First-principles data

| formula | symmetry | system | method | density of states within about 0.2 eV of the Fermi level [states/eV per atom] |
|---|---|---|---|---|
| NbW3Mo2 | Imma | (110) surface, 6.1 Å film | rev-vdW-DF2 | 1.098 |
| Ag4Au | I4/mmm | - | r²SCAN | 0.239 |